Task: estimate the r2SCAN meta-GGA result for PdPtZn2 (Fm-3m, no. 225).
Answer: ε″ (interband, 3 eV) 8.6 and ε″ (interband, 5 eV) 7.5

Q: What does r²SCAN shifted to the HSE06 gap give for LaIrF7 (P21/c, no. 14)?
A: The 589 nm refractive index along an indicatrix axis inclined at 27° to a is 1.64, the refractive index nb at 589 nm is 1.70 and the refractive index n for 589 nm light polarised at 56° to the c axis is 1.83.

Task: estimate the r2SCAN meta-GGA result for Sc8IrGa2 (C2/m).
Answer: total magnetic moment per atom 0.00 μ_B/atom

Q: What does r2SCAN meta-GGA give for Pd5Au5Al2 (C2/m, no. 12)?
A: The theoretical band gap is 0.00 eV.